fluorinated m-HfO₂(-111) at a coverage of 18.3 F atoms nm⁻², surface Hf atom (bonded to 3 O and 4 F, and to O of the adsorbate; 2.1 Å below the adsorbate-free surface's top heavy atom) beside intact adsorbed MeOH, areal coverage of 0.76 per square nanometer by r2SCAN ΔSCF on r2SCAN+rVV10 geometries (remark: its lab check passed, but had no case like this; the surface is metastable, as it has a lower form; its calibration, in a metal, may not carry over; a bond of the surface opens; less sure for a transition metal in a compound) -> core-level Hf 4f7/2 binding energy (from the vacuum level of the adsorbate-free surface, calibrated to one measured line) 24.82 eV
(101) surface of α-cristobalite SiO₂ with a single-silanol density of 4.9 nm⁻², Hf atom (in C7H11HfN; bonded to N and 5 C, and to 2 O of the surface) of the adsorbed product of the step O-Hf(C5H5)(NMe2)2* + H → O-Hf(C5H5)(NMe2)* + HNMe2 (earlier: HfCp(NMe2)3 binds at O-H and loses NMe2 as HNMe2), areal coverage of 0.61 per square nanometer by HSE06 ΔSCF on r2SCAN+rVV10 geometries (remark: its lab check passed, but had no case like this; its calibration, in a metal, may not carry over; the product may have lower forms; about the mean of a spin-split line; less sure for a transition metal in a compound) -> core-level Hf 4f7/2 binding energy (from the vacuum level of the adsorbate-free surface, calibrated to one measured line) 20.61 eV